| Crystal | Case | Method | Remark | Intrinsic-atomic-orbital (IAO) charge of Si (ground state) [e] |
|---|---|---|---|---|
| SiO2 on Si(001) (model 3) | Si atom (bonded to 3 O at 1.64 Å and 1 Si at 2.43 Å; 1.4 Å into the amorphous SiO2 from the interface) in a stack | HSE06 | one small model of the interface | 1.49 |